Computed values

Crystal; Space group; Method; Result
Mg3Si6As8; P4332; r2SCAN; "average Mg Bader charge 1.61 e; average Si Bader charge 0.93 e; average As Bader charge -1.30 e"
Mn5Ti(PO4)6; P1; r2SCAN+U; "average Mn Bader charge 1.88 e; average Ti Bader charge 2.49 e; average P Bader charge 3.90 e; average O Bader charge -1.47 e"